With PET-OMat-S (machine-learned potential), we obtain for the (11$\bar{2}$0) surface plane of BaCoLa$_2$ [R3m] (4.1 Å film) a surface energy of 0.35 J m⁻².